Calculated properties

At the r2SCAN+rVV10 level, melt-quenched amorphous SiN0.724 (2.467 g/cm3) (remark: a learned potential made the glass) shows an isochoric specific heat capacity from harmonic phonons at 100 K of 0.208 kJ/(kg K), an isochoric specific heat capacity from harmonic phonons at 150 K of 0.370 kJ/(kg K), an isochoric specific heat capacity from harmonic phonons at 200 K of 0.510 kJ/(kg K), an isochoric specific heat capacity from harmonic phonons at 250 K of 0.624 kJ/(kg K), an isochoric specific heat capacity from harmonic phonons at 300 K of 0.716 kJ/(kg K) and an isochoric specific heat capacity from harmonic phonons at 400 K of 0.845 kJ/(kg K).
At the r2SCAN+rVV10 level, melt-quenched amorphous Ta-Ba-Ge-O (cation ratio Ta:Ba:Ge = 75:13:12) (remark: a learned potential made the glass) shows an isochoric specific heat capacity from harmonic phonons at 500 K of 0.359 kJ/(kg K) and an isochoric specific heat capacity from harmonic phonons at 600 K of 0.372 kJ/(kg K).
According to r2SCAN+rVV10, melt-quenched amorphous Si30Mg7.5O52.5N10 (remark: a learned potential made the glass) has an isochoric specific heat capacity from harmonic phonons at 100 K of 0.248 kJ/(kg K), an isochoric specific heat capacity from harmonic phonons at 150 K of 0.407 kJ/(kg K), an isochoric specific heat capacity from harmonic phonons at 200 K of 0.543 kJ/(kg K), an isochoric specific heat capacity from harmonic phonons at 250 K of 0.657 kJ/(kg K), an isochoric specific heat capacity from harmonic phonons at 300 K of 0.751 kJ/(kg K) and an isochoric specific heat capacity from harmonic phonons at 400 K of 0.892 kJ/(kg K).
According to r2SCAN+rVV10, amorphous Sb42Ge23Te35 (remark: a learned potential made the glass) has an isochoric specific heat capacity from harmonic phonons at 500 K of 0.219 kJ/(kg K) and an isochoric specific heat capacity from harmonic phonons at 600 K of 0.220 kJ/(kg K).